crystal, system, functional, remark, nuclear quadrupole coupling constant C_Q of ¹⁷O [MHz]
Ga2O3 in the amorphous phase, "O atom (bonded to 3 Ga at 1.81 to 1.94 Å) (the higher in coupling of 2 such), non-defective cell, melt-quench realization 1", r2SCAN with semicore states, such values missed their lab check; a learned potential made the glass, 5.83